When the (211) surface of TiNb4Mo3 (Im-3m) is calculated with r²SCAN, the γ_surf is 2.8 J/m^2. As measured, Mg2Si (Fm-3m) has a band gap of 0.77 eV (antifluorite, 0 K). When cubic magnesium silicide is calculated with an optimally tuned hybrid, the calculated band gap is 0.6 eV.